| formula | space group | theory | RPA adsorption energy of CO [eV] |
|---|---|---|---|
| RhMg2 (001) | I4/mmm, No. 139 | RPA, on RPBE's structures | -0.37 |